Computed values

At the r2SCAN+rVV10 level, a surface Ni atom (bonded to 4 Si, and to O of the adsorbate; 0.2 Å above the adsorbate-free surface's top heavy atom) beside intact adsorbed Ti(OiPr)4 on bare NiSi(010), in the setting Pnma, whose b is the shortest axis (coverage 0.44 per nm²) (remark: the thin slab distorts; the surface is metastable, as it has a lower form; partly dissociated, with a bond stretched by over 18%) shows a shortest bond length Ni-Si of 2.25 Å, a longest bond length Ni-Si of 2.36 Å and a bond length Ni-O (to the adsorbate) of 2.01 Å.